| formula | symmetry | case | theory | remark | result |
|---|---|---|---|---|---|
| In3N2P | P3m1 | neutral In vacancy (site 6 of 6), 36-atom cell | hybrid DFT (HSE06) | - | density of states within about 0.4 eV of the Fermi level 0.274 states/eV per atom |
| tetragonal Ba3Cu2Fe2O5Se2 | I4/mmm, No. 139 | V_Se× defect, 28-atom supercell | DFT (r2SCAN) | not the ground state | density of states within about 0.4 eV of the Fermi level 0.335 states/eV per atom; spin polarisation near the Fermi level -41.39 %; net spin moment of the cell 19.18 μB; largest spin moment on one atom 3.862 μB |